At the hybrid DFT (HSE06) level, CdAg2SiS4 (space group Pmn2_1, no. 31) (+3.6% [010]/[100] shear strain) shows a mean nearest-neighbour (NN) spacing of 2.286 Å, a minimum distance from Si to its nearest neighbors of 2.127 Å and a distance from silicon to the furthest atom in its first coordination sphere of 2.146 Å. According to DFT (r2SCAN), strontium orthosilicate (space group I4/mmm, no. 139) (lattice parameters set to Ca2SiO4 values) has a mean nearest-neighbour (NN) spacing of 1.937 Å and an average distance from the Sr site to its 9 nearest neighbors of 2.487 Å. At the DFT (r2SCAN) level, Cu2Ba (space group P6/mmm, no. 191) (lattice parameters set to BaAu2 values) shows a mean nearest-neighbour (NN) spacing of 3.027 Å and an average distance from the Cu site to its 3 nearest neighbors of 2.792 Å. At the DFT (r2SCAN) level, scheelite-type barium molybdate (space group I4_1/a, no. 88) (ε = +2.4% along [100], all other strain components zero) shows a mean nearest-neighbour (NN) spacing of 1.937 Å, a minimum distance from Ba to its nearest neighbors of 2.754 Å and a distance from barium to the furthest atom in its first coordination sphere of 2.838 Å.